Calculated properties

BaLa₂Ru (R3m) was studied in MACE-MPA-0 (machine-learned potential), where its enthalpy of formation equals -0.17 eV per atom.